Calculated properties

[r²SCAN-D4//ωB97X-D3(BJ)] gas-phase abstraction Sc(acac)3 + OH → Sc(CH3C(O)CHC(CH2)O)(acac)2 + H2O, acac: acetylacetonate (remark: the same calculation in ωB97M-V missed its lab check on activation energies): enthalpy of the doublet transition state relative to the separated reactants at 298 K = -44.3 kJ/mol
[r²SCAN] amorphous In-Ga oxide (In:Ga = 3:1), O atom (bonded to 3 In at 2.06 to 2.13 Å), defect-free, quenched sample 6 (remark: such values missed their lab check; a learned potential made the glass): ¹⁷O quadrupolar coupling constant C_Q = 4.59 MHz, asymmetry parameter of the nuclear quadrupole interaction = 0.16
[rev-vdW-DF2] reaction Ti(C6H6)2* → Ti(cyclo[CCHCHCHCHCH])(C6H6)* + H* on Si-terminated C54-TiSi2(111) precovered with 1.7 C6H6 per nm², surface cell area 1.82 nm² (remark: this method missed its lab check on clean surfaces' barriers; the barrier may be too low, as DFT didn't follow the whole path; any barrier to entering the layer is left out): Ea,app (from the gas-phase reactant) = -0.64 eV
[r²SCAN] InGaZnO4 (space group P2/m, No. 10), Hf(In)-V(Ga), ordered-cation cell, In site, coordination number 6 (O), d_avg = 2.19 Å, M = 2 μB (q = 0), M = 1 μB (q = -1) (remark: one charge is never the lowest (negative U); this method missed its lab check): (0/-1) acceptor level above the valence band = 0.35 eV, (0/-1) acceptor level below the conduction band = 1.45 eV
[HSE] MgZn7Se8 (space group F-43m), Ir on Zn's site, an ordered alloy, on the 4b site with 4 Se neighbours at a mean 2.47 Å: closest iridium–selenium distance, charge state -1 = 2.45 Å, off-center displacement of Ir (charge state -1) = 0.26 Å
[r²SCAN+rVV10] polar orthorhombic (Pca21) Hf0.5Zr0.5O2 with Si on 3.12% of the cation sites and Ce on 3.12% of the cation sites, stress-free, one quasi-random Hf15Zr15SiCeO64 cell, single domain, axis 1 the long one and 3 along the polarization as counted from fluorite (remark: not checked against measurements): piezoelectric coefficient d33 = -2.1 pm/V, piezoelectric coefficient d31 = -2.2 pm/V, piezoelectric coefficient d32 = -2.6 pm/V, piezoelectric coefficient d15 = -1.6 pm/V, piezoelectric coefficient d24 = 8.4 pm/V, effective thin-film piezoelectric constant d33,f, clamped in plane, along c = -3.74 pm/V
[HSE] α-Al2O3 (space group R-3c), F on O's site next to Hf on Al's site, charge +1, spin 1/2, about C1 symmetry, nucleus: O with 3 Al at 1.81 to 1.96 Å and 1 Hf at 2.12 Å, 2.12 Å from the atom with the most spin: smallest-magnitude principal value of the ¹⁷O hyperfine tensor = -15.8 MHz, oxygen-17 hyperfine interaction tensor eigenvalue with the middle absolute value = -17.0 MHz, largest-magnitude principal value of the ¹⁷O hyperfine tensor = -40.6 MHz, core contribution to the ¹⁷O Fermi contact term = 4.37 MHz
[rev-vdW-DF2] unmodified copper (100), ordered monolayer of the sulfonic acid C6H6O3S (R-SO3H → RSO3* + ½ H2, R = phenyl), Γ = 4.51 molecules nm⁻², 2/cell (remark: this kind of calculation missed its lab check; such tilts were far too large): mean θ_tilt (tail axis to surface normal) = 4.5 °
[HSE06 on r²SCAN geometries] amorphous In-Ga-Zn oxide (In:Ga:Zn = 1:1:4), O atom (bonded to 1 In, 1 Ga and 1 Zn; 2.86 Å from the defect) at an O vacancy holding one H (charge -1; as H on metal; the missing O was bonded to 1 In and 3 Zn; nearest metals Zn at 1.7 Å, Zn at 1.9 Å, Zn at 2.0 Å, In at 2.4 Å and Zn at 3.6 Å) (remark: such values missed their lab check; a learned potential made the glass; it may ionize in a larger cell; metals trap two of the electrons, and in HSE06 such forms are almost never as stable as charge +1; includes a lasting rearrangement of the glass): ¹⁷O quadrupolar coupling constant C_Q = 4.87 MHz
[HSE] tetragonal PbTiO3, point defect Au(i) (remark: this charge state isn't settled): closest gold–oxygen distance, charge state +3 = 1.97 Å, closest gold–oxygen distance, charge state +1 = 2.06 Å
[r²SCAN] α-quartz SiO2, Ge(Si)-Mg(Si), lowest-energy configuration for each charge state (remark: depends on the cell's size; not checked against measurements): defect relaxation volume for q = 0 = 20.1 Å^3, rate of change of formation energy with (001) in-plane biaxial tensile strain at charge 0 = -136 meV/%, dE_f/dε for uniaxial stress ∥ [100] (ε > 0 in tension, q = 0, min. over orientations) = -113 meV/%, maximum ∂E_form/∂ε over orientations, uniaxial tension along [100] with lateral relaxation, charge state 0 = 15 meV/%
[HSE06 ΔSCF] Hf0.5Zr0.5O2 on Si(001) with an interfacial SiO2 layer, Si atom (bonded to 1 H at 1.59 Å and 3 Si at 2.33 to 2.34 Å; bonded to the added H; 7.0 Å into the Si from the Si/SiO2 interface at the channel's upper face) at interstitial H (charge +1; 7.8 Å into the Si from the Si/SiO2 interface at the channel's lower face) in a stack (remark: atoms' shifts narrowly missed their lab check; one small model of the interface; the frozen core made Si's shifts 12% too large in test molecules): ΔBE(Si 2p) vs. the interior mean of defect-free Si = 1.06 eV
[rev-vdW-DF2] single Rh adatom on TiN(111), with a full layer of O in the places of the next N, and H on one O in three (remark: the same calculation in r2SCAN+rVV10 missed its lab check on barriers; a lower site may have been missed; the adatom is metastable, as it's lower once it enters or rearranges the surface; it may sink or react before it hops; it has partly or wholly broken a bond of the surface; an idealized termination): minimum activation energy for surface diffusion by hopping = 0.994 eV
[r²SCAN] Mo2C (space group Pbcn, No. 60), bound Cl–vacancy pair, with the vacancy on the Mo site,, Cl at Mo vacancy, 3 Mo and 4 C neighbours, host C displaced off lattice sites, vacancy formation included, Cl2 gas and elemental Mo references (remark: not checked against measurements): E_sol (no ZPE) = 3.37 eV, solution energy E_sol including zero-point energy = 3.42 eV
[rev-vdW-DF2//r²SCAN+rVV10] InMe3 adsorbed on AlN(10-10), with one NH2 on each top Al and one H on each top N, 1.08 intact molecules per nm² (remark: not checked against measurements): adsorption energy E_ads (negative = exothermic) = -0.83 eV
[GGA-PBEsol] BeTe (space group F-43m, No. 216), under uniaxial tension along [111], all other stress components relaxed (remark: the same calculation in r2SCAN missed its lab check): theoretical tensile strength, taken at the first true-stress peak = 11.0 GPa